- CdO$_{4}$Pb$_{3}$ (P4mm, no. 99), two-dimensional crystal, 2-layer-thick film: DFT-LDA (remark: doubtful) valence band maximum below the vacuum level 4.30 eV
- TaMoS2Te2 (P3m1), Bi substituting for Te (next to 3 Mo), 12.5% Bi: r2SCAN+rVV10 (remark: doubtful) average DOS within approximately ±0.4 eV of the Fermi level 0.510 states/eV per atom
- Mg$_{3}$P$_{2}$(0001) slab (P$\bar{3}$m1, no. 164), 13.0 Å thick: HSE calculated E$_{g}$ 2.43 eV [observed: bulk Mg3P2 (Ia-3): band gap 1.6 eV (approximate value)]
- wurtzite AlAs (P63mc), (10-10) surface, 6.9 Å film: HSE valence band maximum below the vacuum level 5.83 eV [observed: AlAs (F-43m): ionisation energy 6 eV]